Computed values

| compound | system | functional | remark | Ru 3d5/2 core-level binding energy relative to E_F (calibrated against one experimental peak) [eV] | Ru 3d5/2 core-level shift with respect to the substrate line [eV] | Ru 3d5/2 BE shift from the substrate line (initial-state part only) [eV] | final-state (screening) contribution to the Ru 3d5/2 binding energy shift from the substrate line [eV] |
|---|---|---|---|---|---|---|---|
| bare Ru(0001) | surface Ru atom (bonded to 9 Ru, and to C of the adsorbate; level with the adsorbate-free surface's top heavy atom; one of 3 alike) beside the adsorbed product of the step Ru(dmbd)(CO)3 → C9H9O3Ru* + H* (Ru(dmbd)(CO)3 dissociates at a C-H bond of one of the diene's methyls; dmbd = 2,3-dimethylbutadiene), coverage 0.99 per nm² | r2SCAN ΔSCF on r2SCAN+rVV10 geometries | its lab check passed, but had no case like this; the product may have lower forms | 279.71 | -0.28 | -0.25 | -0.03 |